DFT-HSE06 gives interstitial H in amorphous In-Si oxide (In:Si = 5:1) (mean over 4 sites with 2 In around the site) (remark: a learned potential made the glass; not checked against measurements; in r2SCAN it would probably ionise first at some sites) a lowest single-hop barrier (charge -1, H moves among the metals) of 0.80 eV. HISS + transition-state theory with r2SCAN prefactors gives O interstitial in 5:1:3 (In:Ga:Zn) amorphous In-Ga-Zn oxide (average over sites) (remark: a learned potential made the glass; not checked against measurements; it may sooner change its charge at most sites; a lower hop is often missed) a log10 of the lowest-barrier hop's rate per second (charge 0, the O-O bond passes to another pair of O, at 100 °C) of -10.6, a log10 of the lowest-barrier hop's rate per second (charge 0, the O-O bond passes to another pair of O, at 250 °C) of -3.9 and a log10 of the lowest-barrier hop's rate per second (charge 0, the O-O bond passes to another pair of O, at 400 °C) of -0.1. HSE06 on r2SCAN geometries predicts that an O atom (of a hydroxyl; neighbours Zn at 2.01 Å (which has 4 O), In at 2.21 Å (5 O), Zn at 2.23 Å (4 O); H at 0.971 Å; 0.97 Å from the defect) at interstitial H (charge +1; as a hydroxyl; nearest metals Zn at 2.4 Å, In at 2.5 Å, Zn at 2.6 Å, Ga at 2.8 Å and Zn at 3.5 Å) in amorphous phase of In-Ga-Zn-O with 1:3:2 cation stoichiometry (remark: such values missed their lab check; a learned potential made the glass) has a quadrupole coupling C_Q of ¹⁷O of -5.64 MHz and a field-gradient asymmetry η of 0.13. DFT-r2SCAN gives a single S atom inserted into amorphous TiN (mean over supercells, 50 % occupancy of the lowest-energy site vs. ideal triplet S2 gas) (remark: not checked against measurements; a site's energy may be too low, if the glass itself settled; a most stable site has a host atom moved to another place, and a lower one may have been missed; a learned potential made the glass) a log10 of the gas pressure in bar (25 °C) of -95.0, a log10 of the gas pressure in bar (100 °C) of -73.9 and a log10 of the gas pressure in bar (400 °C) of -36.6. r2SCAN on HSE06 geometries predicts that a H interstitial defect in zircon-type ZrSiO4 (charge 0, spin 1/2, about C1 symmetry, nucleus: Zr with 8 O at 2.16 to 2.34 Å and 1 H at 2.53 Å, with the most spin) (remark: hardly checked against measurements for such a metal; this charge is never the stable one; much of the isotropic part may be the PAW potential's error; the isotropic part is numerically unsure by about 3 MHz; the orbital term is left out, and may be large; the isotropic part lacks core polarization; in a test radical the isotropic part was over 25% off the all-electron value) has an isotropic ⁹¹Zr hyperfine coupling a of 168 MHz. r2SCAN on HSE06 geometries predicts that S incorporated on the N sublattice paired with a N vacancy in AlN (charge +1, spin 1/2, about C1 symmetry, nucleus: Al with 3 N at 1.87 to 1.91 Å, 3.11 Å from the atom with the most spin) (remark: the isotropic part lacks core polarization) has an isotropic ²⁷Al hyperfine coupling a of 196 MHz and an axial ²⁷Al hyperfine coupling b (A∥ = a + 2b) of 13.2 MHz. r2SCAN+rVV10 gives the removal of one surface atom as PdF2(g) on F-adsorbed Pd(111) (θ = 11.4 F/nm², initially adsorbate-free surface) (0.79 nm² supercell) (remark: not checked against measurements; a rebuilt layer, which a real surface needn't reach; an upper bound; its electronic state is in doubt; r2SCAN+rVV10's magnetism here may be an artefact) a removal energy (at the easiest site found, with any ligands taken from the surface) of 3.68 eV. r2SCAN ΔSCF on r2SCAN+rVV10 geometries predicts that a C atom (bonded to 2 H, N and C) of intact adsorbed (3-dimethylaminopropyl)dimethylindium on a-InGaZnO4 (6.9 OH/nm²) (adsorbate coverage of 0.86 per nm²) (remark: its lab check passed, but had no case like this; one small patch, and a learned potential made the glass; the surface is metastable, as it has a lower form; partly dissociated, with a bond stretched by over 18%; a bond of the surface opens) has a core-level C 1s binding energy (from the vacuum level of the adsorbate-free surface, calibrated to one measured line) of 290.34 eV. ωB97M-V/SMD//B3LYP-D4 predicts that the oxidation of the Ga–As bond in the GaAs cluster model Ga(OH)2(H2O)-AsH2 by HO2⁻ in water (stepwise oxidation mechanism, 3 additional explicit waters, etchant concentration 1 mol/L) (remark: this method missed its lab check; includes the metal's uptake of water; the metal may hold too few waters) has an electronic energy of the fourth transition state relative to the separated reactants (Ga-As breaks and 2 H transfers) of -320.1 kJ/mol. TASK gives V_O near the HfO2/GaN(0001) interface (depth 1.9 Å in a-HfO2 from interface 2 with the N face (000-1) of GaN, site with 2 Hf neighbours) (remark: one site in one model; one charge is only metastable; the same calculation in HSE06 missed its lab check) a transition level above valence band of GaN (+1/0) of 3.37 eV. r2SCAN+rVV10 gives O3 on the pristine SrO-terminated (001) surface of tetragonal SrTiO3 (molecularly adsorbed at 0.83 per nm²) (remark: the real surface's reconstruction is left out; at best metastable, as a reacted form is lower in r2SCAN+rVV10) a net Bader charge on the adsorbate of -0.83 e, a vacuum level shift on adsorption of 0.78 eV and a magnitude of the adsorbate's Hirshfeld spin moment of 0.86 μB. r2SCAN on HSE06 geometries predicts that In incorporated on the Hf sublattice paired with a Cu interstitial defect in monoclinic HfO2 (charge +1, spin 1/2, about C1 symmetry, nucleus: Hf with 7 O at 2.04 to 2.25 Å, 3.78 Å from the atom with the most spin) (remark: hardly checked against measurements for such a metal; the isotropic part lacks core polarization) has an isotropic ¹⁷⁷Hf hyperfine coupling a of 2.69 MHz and an axial ¹⁷⁷Hf hyperfine coupling b (A∥ = a + 2b) of 0.81 MHz. RPBE gives diffusion of the pair of substitutional Ag and a vacancy on Al sites along the Σ5 (310)[001] symmetric tilt grain boundary in CsCl-type IrAl (remark: not checked against measurements) a migration barrier (along [001]) of 1.14 eV. r2SCAN on r2SCAN+rVV10 geometries gives an N atom (bonded to 2 C and Si, and to Si of the surface) of intact adsorbed SiMe3(NMe2) on bare β-Si3N4(10-10) (coverage 0.76 per nm²) (remark: a bond of the surface opens) a Bader charge of N (ground state) of -1.61 e, a Bader charge of N (with the core hole, counting its charge) of -1.38 e and an adsorbate's gain of Bader electrons with the core hole (which overstates the charge transfer) of 0.16. rev-vdW-DF2 predicts that an ordered monolayer of the carboxylic acid C5H10O2 (R-COOH → RCOO* + H*, R = butyl, H* on a surface anion) on bare wurtzite ZnO(10-10) (3.98 molecules per nm², 2 per cell) has a number of gauche bonds in the tails of 0 per cell, a mean number of bonds to the surface of 1.5 per molecule and a mean bond length from the molecule's O to the surface's Zn of 1.98 Å. rev-vdW-DF2 gives solid Ni(S2CNEt2)2 (molecular crystal, space group P21/c, Z = 2 in the primitive cell) (remark: this method missed its lab check on differences between like compounds; melting and decomposition are ignored; this method overstates metal-organics' vapor pressures, on average over tenfold; this functional's sublimation energies depend on the pseudopotentials) a log10 of the vapor pressure in Pa (225 °C) of 0.8. harmonic transition-state theory on r2SCAN+rVV10//rev-vdW-DF2 predicts that CH2CHCH2* dissociation to CH2CHCH* and H* on the Al/Rh-terminated RhAl(110) surface at a preadsorbed Al(CH3) coverage of 4.0 nm⁻² (supercell area of 1.01 nm²) (remark: the same calculation in rev-vdW-DF2 missed its lab check on clean surfaces' barriers) has a log10 of the forward rate constant in s⁻¹ (200 °C) of 2.2, a log10 of the forward rate constant in s⁻¹ (300 °C) of 4.1, a log10 of the forward rate constant in s⁻¹ (400 °C) of 5.4 and a log10 of the backward rate constant in s⁻¹ (300 °C, per site at unit coverages) of 7.8. HSE06 on r2SCAN geometries gives an O atom (bonded to 2 In and 1 Ga; 3.77 Å from the defect) at interstitial H (charge +1; as a hydroxyl; nearest metals In at 2.5 Å, In at 2.5 Å, In at 2.7 Å, Zn at 3.0 Å and In at 3.3 Å) in amorphous phase of In-Ga-Zn-O with 2:1:2 cation stoichiometry (remark: such values missed their lab check; a learned potential made the glass) a quadrupole coupling C_Q of ¹⁷O of 4.88 MHz. RPBE//rev-vdW-DF2 gives the reaction Ni(Me-amd)2* → Ni(CH3NC(CH3)NCH2)(Me-amd)* + H* on Ni/Si-terminated NiSi(111) precovered with 3.9 CH3 per nm² (1.54 nm² cell, Me-amd: N,N'-dimethylacetamidinate) (remark: the layer rearranges into a higher form than its reference, and a lower one may exist) an activation barrier from the adsorbed reactant of 1.12 eV, an energy of the transition state relative to the gas-phase reactant of 1.04 eV and an energy of the transition state less that on the clean surface, both relative to the gas of 2.00 eV. DFT-PBEsol gives the band of the Si-O stretch of OH bonded to Hf and Si (mixed with the torsion of OH bonded to Si; 2 modes per cell) at the reacting site before the step Hf-O-H* + SiH(NMe2)3 → Hf-O-SiH(NMe2)2* + HNMe2 (earlier: HfCl4 binds at O-H and loses Cl as HCl, then H2O replaces the grafted group's Cl with OH, releasing HCl (three times)) on α-cristobalite SiO2(101) surface with 4.9 single silanol groups per nm² (1.6 nm² surface cell) (remark: not checked against measurements; rough, from few k-points) an infrared intensity (per cell, summed over both in-plane directions) of 320 km/mol. rev-vdW-DF2 predicts that the reaction Ni(Me-amd)* + H* → Ni* + HMe-amd* on Al-terminated NiAl(100) (HMe-amd: N,N'-dimethylacetamidine, Me-amd: N,N'-dimethylacetamidinate) has a Ni-N distance in the transition state (breaking bond) of 2.16 Å, a N-H distance in the transition state (forming bond) of 1.48 Å, a magnitude of the transition state's imaginary frequency (rigid slab) of 1150 cm-1, a net Bader charge on the adsorbate in the transition state of -3.31 e and a zero-point correction to the forward barrier of -0.01 eV. harmonic transition-state theory on rev-vdW-DF2 gives the reaction SiH2Cl2* → SiHCl2* + H* on Si-terminated tetragonal WSi2(112) precovered with 9.6 CO per nm² (1.24 nm² cell) (remark: this method missed its lab check on clean surfaces' barriers; the surface itself rearranges; the layer rearranges into a lower form than its reference; the layer has a lower arrangement that the search missed; counts from the reactant's rearranged layer; the top may be too high, as its layer is in a higher form than the reactant's; the search may have missed a lower arrangement of the layer; may include a further rebuilding of the surface; the layer is metastable; only an estimate, as no saddle converged) a log10 of the forward rate constant in s⁻¹ (200 °C) of -5.2, a log10 of the forward rate constant in s⁻¹ (300 °C) of -2.3 and a log10 of the forward rate constant in s⁻¹ (400 °C) of -0.3. optB88-vdW//rev-vdW-DF2 predicts that NH3 adsorbed on Si-terminated TaSi2(10-12) precovered with 7.9 N per nm² (supercell area of 1.53 nm²) (remark: the same calculation in rev-vdW-DF2 missed its lab check on clean surfaces; the surface itself rearranges; the search may have missed a lower arrangement of the layer; may include a further rebuilding of the surface) has an adsorption energy (negative if bound) of -1.48 eV and a change in adsorption energy from the clean surface (positive if weaker) of -0.60 eV. HSE06 on r2SCAN+rVV10 geometries gives wurtzite GaN co-doped with Zn (16.7% of cation sites) and Sn (16.7% of cation sites) (cell relaxed to zero stress, single Ga32Zn8Sn8N48 SQS, all units switched together via the layered hexagonal phase) a calculated band gap (at the transition state) of 1.56 eV.